First-principles data

bare ruthenium(0001), bis(cyclopentadienyl)cobalt adsorbed on a full inhibitor layer of bis(dimethylamino)dimethylsilane (bound by SiMe2(NMe2)2 → SiC6H17N2* + ½ H2; 1.9 per nm²), less one molecule per cell,, at a gas pressure of 10 Pa, in a 1.57 nm² simulation cell; transition-state theory on optB88-vdW//r2SCAN+rVV10 (remark: not checked against measurements; with estimated vibrations); log10(equilibrium coverage) of the molecularly adsorbed species at 250 °C, as a fraction of sites and with reactions neglected -3.0